Crystal  Symmetry  Case  Theory  Electronic density of states near the Fermi level (within about 0.2 eV) [states/eV per atom]
Co4HfNbSi4  Cmmm  on the lattice of Co4HfZrSi4  DFT-r2SCAN  0.463